Calculated properties

GaSb-I by LDA -> Vickers hardness (empirical estimate) 5.216 GPa, longitudinal speed of sound in a polycrystal 4.218 km/s, transverse speed of sound in a polycrystal 2.457 km/s, elastic Debye temperature 267.9 K; vs experiment: Knoop hardness 4.48 GPa (sphalerite, varies by 0.27 GPa with indenter orientation), longitudinal speed of sound 4.26 km/s (298 K), transverse speed of sound 2.52 km/s, Debye temperature 266 K
Hf3WTi2N6 [C2/m] by PET-OMAD-S (machine-learned potential) (remark: without LO-TO splitting) -> highest zone-center phonon frequency 617 cm-1